DFT results

crystal	system	theory	remark	energy of the transition state less that on the clean surface, both relative to the gas [eV]
HCOOH* → COOH* + H* on EtCp-precovered Ru(0001) (1.9 EtCp/nm²)	1.59 nm² surface supercell	optB88-vdW//rev-vdW-DF2	the same calculation in rev-vdW-DF2 missed its lab check on clean surfaces' barriers; the clean surface's cell may differ in width	0.11